Computed values

Crystal & Case & Theory & Bader charge on the reacting In atom in the transition state [e] & Bader charge on the reacting C atom in the transition state [e] & Bader charge on the reacting As atom in the transition state [e] & Bader charge on the reacting H atom in the transition state [e] \\
\hline
InP (110) surface, otherwise clean & reaction AsH2C(CH3)3(g) + CH3* → AsHC(CH3)3* + CH4(g) (exchange with a surface group; the molecule's H atom bonds to the surface group's C atom, and the rest of the molecule stays on the surface) at a surface In atom, co-adsorbed H on an adjacent P, slab supercell with 1.47 nm² surface area per side & r2SCAN+rVV10 & 1.05 & -0.42 & 0.31 & 0.15 \\